Ga4P4Se3S13 in P1 by r²SCAN+rVV10 → effective hole mass m_h* along the direction of largest mass 1.49 m0, energy separation between the highest and second-highest valence bands at the VBM k-point 0.15 eV, smallest vertical gap to the next band up among states near the conduction band edge 0.32 eV, minimum energy spacing between the highest and second-highest valence bands near the band edge 0.08 eV, magnitude of the exchange splitting of the conduction band edge 0.00 eV, abs(E_v↑ − E_v↓) 0.00 eV
cubic antiperovskite Na₃HSe by DFT (r2SCAN) → effective hole mass m_h* along the direction of largest mass 1.19 m0, energy separation between the highest and second-highest valence bands at the VBM k-point 1.64 eV, smallest vertical gap to the next band up among states near the conduction band edge 2.68 eV, minimum energy spacing between the highest and second-highest valence bands near the band edge 0.54 eV, hole Fermi surface complexity factor 8.9